Computed values

C8H18N2Te4 [C2/m] by DFT (LDA) → hole effective mass (harmonic mean over directions) 1.053 m0